tetragonal TiAu2 [I4/mmm], (100) surface plane, 3.4-Å-thick slab by DFT-PBEsol → work function 4.83 eV
monoclinic AlPb [C2/m], (100) surface plane, 5.3-Å-thick slab by BLYP → work function 3.19 eV
Zr4Se4Te3S, isolated sheet by MACE-MPA-0 (machine-learned potential) → formation energy -1.21 eV per atom
Mg6SeSTe4 [C2/m], neutral Te vacancy (site 2 of 2), 36-atom cell, from the pure elements by PBE+D3 (remark: doubtful: it includes the strain energy of another functional's geometry) → formation energy 3.04 eV
monoclinic SnGeO4 [P2/c], (001) surface plane, 10.1-Å-thick slab by DFT-PBE → electron affinity 6.63 eV
α-chromium, (001) surface plane, 7.0-Å-thick slab by rev-vdW-DF2 (remark: doubtful) → surface energy 4.04 J/m² [observed: Cr (bcc, Im-3m): mean surface energy = 2.2 J/m²]
t-tellurium, neutral Te vacancy, 27-atom supercell, referenced to the pure elements by DFT-PBEsol → formation energy 0.95 eV [observed: Te (P3121): vacancy formation energy = 0.8 eV (single crystal, approximate, from quenched-in acceptor concentration attributed to vacancies, quenching)]
orthorhombic TiW [Cmmm], (100) surface plane, 9.4-Å-thick slab by DFT-PBEsol → mean distance to the nearest neighbour 2.649 Å, distance between the film's outermost nuclei 7.745 Å, shortest distance between two atoms 2.584 Å
rhombohedral Zr3Si3N8 [R3] by DFT-PBE → hole mass (harmonic mean over directions) 1.536 m_e
orthorhombic Ti2AlSi3 [Amm2], (010) surface plane, 7.2-Å-thick slab by DFT-PBE → work function 4.19 eV
trigonal SnSi5C6 [P3m1], N dopant on a C site (site 6 of 6), substitution level 1/24 by DFT-PBEsol (remark: doubtful) → net spin moment of the cell 0.118 μB, largest spin moment on one atom 0.018 μB
NbWTe4 [P-6m2], neutral Te vacancy (next to 3 Nb), 24-atom cell, from the pure elements by DFT (LDA) (remark: doubtful: it includes the strain energy of another functional's geometry) → formation energy 2.21 eV